DFT results

formula; functional; remark; result
P21/c Pt5Se4(001) on P213 RuSi(110); r2SCAN+rVV10; this method failed a lab check: work of separation; work of separation 2.20 J/m²
Fe₄N (111) (Pm3̄m) grown on Rb₂S (111) (Fm3̄m); r2SCAN+rVV10; this method failed a lab check: work of separation; work of separation 0.41 J/m²
TeO₂ (110) (P4₁2₁2) grown on LaVO₄ (001) (P2₁/c); r2SCAN+rVV10; -; "work of separation 0.67 J/m²; shortest distance across 2.37 Å; interface dipole -0.87 eV"
Cu₃Al (100) (Pmmn) grown on Th (110) (Fm3̄m); r2SCAN+rVV10; -; "work of separation 2.47 J/m²; shortest distance across 2.69 Å; contact potential 1.76 eV"